DFT results

NiPdBe(001) surface in P4/nmm
functional: r2SCAN+rVV10
specific surface energy: 1.95 J/m^2

Sr4HfV3O12 in Pnnm
functional: r2SCAN+U
D_calc: 6.00 g/cc
energy above the lowest-energy combination of other phases: 24 meV per atom